Simulation summary

| Compound | Space group | Case | Functional | Vacuum work function [eV] |
|---|---|---|---|---|
| Mo3Ti4(110) | C2/m, no. 12 | 8.0-Å-thick slab | HSEsol | 3.50 |